First-principles data

compound	symmetry	functional	result
Mn5Sb4	#87	DFT (r2SCAN)	resistivity times mean free path along worst axis 50.0 ×10⁻¹⁶ Ω m²; spin polarisation of current 87 %
GdHCl2	#194	hybrid DFT (HSE06)	calculated least direct gap 5.34 eV
LaCu4Ag	#216	DFT (r2SCAN)	formation energy -0.15 eV per atom
Rb2TcIBr5	#107	r2SCAN+rVV10	distance to the next valence band of its spin 0.00 eV